First-principles data

compound; symmetry; system; method; remark; result
HfTi4C5; R-3m; -; HSE06; -; DOS near E_F (about ±0.4 eV) 0.102 states/eV per atom
Sr2Zn4In3Ge; C222; Ga at the Zn position (site 2 of 3), substituted fraction x = 1/12; HSE06; -; DOS near E_F (about ±0.4 eV) 0.297 states/eV per atom
HfZrO; P2/m; -; vdW-DF-cx; -; DOS near E_F (about ±0.4 eV) 0.318 states/eV per atom
Fe11CoNi4; C2/m; -; TM; -; "DOS near E_F (about ±0.4 eV) 0.830 states/eV per atom; spin polarization P close to the Fermi level -51.84 %; max. atomic spin moment m_s 2.639 μ_B"
LaRu2Si2N; I4/mmm; Ge at the Si position, with 25% germanium; PBEsol; -; DOS near E_F (about ±0.4 eV) 0.424 states/eV per atom
CoPd2Al3; P4/mmm; Au at the Co position, substituted fraction x = 1/4; r2SCAN+rVV10; -; "DOS near E_F (about ±0.4 eV) 0.313 states/eV per atom; spin polarization P close to the Fermi level -13.64 %; max. atomic spin moment m_s 1.334 μ_B"
SrRuGe3; I4mm; Cu at the Ru position, substituted fraction x = 1/5; r2SCAN+SOC; -; DOS near E_F (about ±0.4 eV) 0.433 states/eV per atom
Au6MgCu7; Amm2; -; PBEsol; -; "DOS near E_F (about ±0.4 eV) 0.296 states/eV per atom; Γ-point frequency of the computational cell's topmost phonon branch 298.5 1/cm"
Mg3Y3Au2Ag; P-62m; -; SCAN; -; DOS near E_F (about ±0.4 eV) 0.738 states/eV per atom
RuCl2Br; Cc; neutral vacant Ru site, 32 atoms per supercell; HSE06+D3(BJ); -; DOS near E_F (about ±0.4 eV) 0.470 states/eV per atom
full-Heusler MnCo2Ge; -; Ir at the Mn position, with 25% iridium; MVS; -; "DOS near E_F (about ±0.4 eV) 0.499 states/eV per atom; spin polarization P close to the Fermi level -16.57 %; net spin magnetisation per cell 20.65 μ_B; max. atomic spin moment m_s 3.381 μ_B"
FeRhSe2; P-4m2; Te substituting for Se, 12.5% Te; r2SCAN+D3(BJ); -; "DOS near E_F (about ±0.4 eV) 0.790 states/eV per atom; spin polarization P close to the Fermi level 12.90 %; max. atomic spin moment m_s 3.164 μ_B"
B2 PdAl; Pm-3m; -; r2SCAN+SOC; -; DOS near E_F (about ±0.4 eV) 0.323 states/eV per atom
NbO; Pm-3m; W at the Nb position, with 16.7% tungsten; BEEF-vdW; -; DOS near E_F (about ±0.4 eV) 0.502 states/eV per atom
Ge2SbTe3; P21/m; -; rVV10; -; DOS near E_F (about ±0.4 eV) 0.293 states/eV per atom
WPt12Cu3; P4/mmm; Ni substituting for Pt (site 5 of 5), 8.33% Ni; TM; -; "DOS near E_F (about ±0.4 eV) 0.860 states/eV per atom; spin polarization P close to the Fermi level -6.39 %; net spin magnetisation per cell 1.227 μ_B; max. atomic spin moment m_s 0.706 μ_B"
Ag5Cu4; I4mm; -; PBEsol; doubtful: it relaxed to a cell whose proportions differ from the given one's by over 8%; DOS near E_F (about ±0.4 eV) 0.289 states/eV per atom
Mn2FeGe3; Cmmm; -; LDA; -; "DOS near E_F (about ±0.4 eV) 0.679 states/eV per atom; spin polarization P close to the Fermi level -11.25 %; max. atomic spin moment m_s 1.876 μ_B"
NiCu5Al2; P4/mmm; neutral Cu antisite on the Al site (next to 8 Cu and 4 Ni), 32 atoms per supercell; r²SCAN; -; DOS near E_F (about ±0.4 eV) 0.363 states/eV per atom
Mg3Au; P63cm; -; r²SCAN; -; DOS near E_F (about ±0.4 eV) 0.295 states/eV per atom
Ru4SeCl9Br2; Cm; dopants on nearby sites; rVV10; -; DOS near E_F (about ±0.4 eV) 0.705 states/eV per atom
Ti5Si4; P41212; -; N12; -; DOS near E_F (about ±0.4 eV) 0.675 states/eV per atom
corundum-type Ti2O3; R-3c; Mg substituting for Ti, 1 in 16; r²SCAN; -; DOS near E_F (about ±0.4 eV) 0.420 states/eV per atom
NbW4S8Se2; Cm; -; r2SCAN+rVV10; -; DOS near E_F (about ±0.4 eV) 0.241 states/eV per atom